Simulation summary

With DFT-PBEsol, we obtain for an arsenic dopant on a lead site (As<sub>Pb</sub>) (site 1 of 2) in Pb<sub>3</sub>O<sub>4</sub> [Pbam, no. 55] (1/12 substitution) a substitution energy of -0.6 eV.